According to N12, Cs2SeI6 in Fm-3m, cubic has an arithmetic mean of the Voigt and Reuss shear moduli of 4.38 GPa, a polycrystalline Young's modulus (Hill) of 10.95 GPa, a c11 of 11.66 GPa, a c12 of 5.13 GPa and a c44 of 5.32 GPa.

According to SevenNet-0 (machine-learned potential), BaPdAuGa in R3m (on the lattice of BaPdCuGa) has an arithmetic mean of the Voigt and Reuss shear moduli of 22.58 GPa, a polycrystalline Young's modulus (Hill) of 61.73 GPa, a c11 of 117.3 GPa, a c12 of 69.78 GPa, a c13 of 57.10 GPa and a c33 of 98.54 GPa.